crystalline GaF₃ in R-3c, etch reaction GaF3(s) + 3 Hacnac(g) → Ga(acnac)3(g) + 3 HF(g) (acnac = 4-iminopent-2-en-2-olate) | ωB97M-V//r2SCAN+rVV10 (remark: only r2SCAN+rVV10 has a lab check's verdict) | overall reaction energy per atom removed: 1.89 eV
defective α-AlF₃(011̄2) surface with one AlF₃ added as an ad-unit, reaction Al* + 3 F* + Hdmae(g) → AlF2(dmae)(g) + HF(g) (dmae = 2-dimethylaminoethoxide) at the added Al atom (originally bonded to 5 F), 1.92 nm² surface cell | RPBE//r2SCAN+rVV10 (remark: r2SCAN+rVV10 missed its lab check on which materials etch) | overall reaction energy per atom removed: 1.30 eV